{"formula": "gas-phase reaction Ga(iPr)3 + H2O → Ga(iPr)2(OH) + C3H8", "xc": "r2SCAN-D4//PBE0-D3(BJ)", "remark": "not checked against measurements", "enthalpy of reaction at 298 K [kJ mol⁻¹]": -102.8}
{"formula": "the gas-phase reaction As(SH)3 → As(SH)2 + SH", "xc": "CCSD(T)//PBE0-D3(BJ)", "remark": "not checked against measurements", "bond dissociation enthalpy (BDE) at 298 K [kJ mol⁻¹]": 234.9}
{"formula": "Si0.5Ge0.5(100)-(2×1), with one H on each dimer atom", "case": "etch step F2(g) → 2 F (together on the site's own Si), with the surface's Ge-Si and Si-H parted (the first reaction of F2 near the Si-Ge dimer bond of (*Ge)2(*GeH)SiH), at a site where one Ge atom starts bonded to H at 1.54, Si at 2.40, Si at 2.41, Si at 2.44 Å, 1.22 nm² cell", "xc": "ωB97M-V//r2SCAN+rVV10", "remark": "not checked against measurements; one random arrangement of the alloy; other bonds change too", "energy of reaction, separated reactants to product [eV]": -7.42}
{"formula": "free pair of neutral silicon and molybdenum atoms", "case": "lowest electronic state found, head-on collision, by centre-of-mass energy", "xc": "scalar-relativistic PBE0", "remark": "not checked against measurements", "minimum internuclear distance at a collision energy of 1 eV [Å]": 1.758, "minimum internuclear distance at a collision energy of 3 eV [Å]": 1.668, "minimum internuclear distance at a collision energy of 10 eV [Å]": 1.492, "minimum internuclear distance at a collision energy of 30 eV [Å]": 1.275, "minimum internuclear distance at a collision energy of 100 eV [Å]": 1.010, "minimum internuclear distance at a collision energy of 300 eV [Å]": 0.760}